Computed values

r²SCAN+rVV10 predicts that Fm-3m SrO(100) on Cmc21 ZrGeTe4(010) has a work of interfacial separation of 0.269 J m-2, a d_min (film–substrate) of 2.33 angstrom and an interface dipole of -1.24 eV.

r²SCAN+rVV10 with HSE06 band edges predicts that the indium monoselenide (0001) [P63/mmc]/CaZn2P2(0001) [P-3m1] interface has a VBM of InSe relative to CaZn2P2 of -1.41 eV and a CBM of InSe relative to CaZn2P2 of -1.78 eV.

r2SCAN meta-GGA gives Ba2Ga3Ge in #156 a ΔHf of -0.6 eV atom⁻¹.

HSE06 + SOC gives a Zn0.75Mg0.25Se0.25Te0.75/cadmium selenide heterostructure, pseudomorphic on GaSb(110) a CBM of CdSe relative to Zn0.75Mg0.25Se0.25Te0.75 of -1.06 eV, a VBM of Zn0.75Mg0.25Se0.25Te0.75 relative to CdSe of 0.501 eV, a theoretical bandgap of Zn0.75Mg0.25Se0.25Te0.75 of 1.95 eV and a theoretical bandgap of CdSe of 1.39 eV.